| formula | symmetry | theory | remark | energy of mixing from CoNiSi4 and IrNiSi4 in the R-3m structure [meV/atom] |
|---|---|---|---|---|
| rhombohedral Ni2IrCoSi8 | R-3m | LDA | doubtful: it includes the strain energy of another functional's geometry | 9.310 |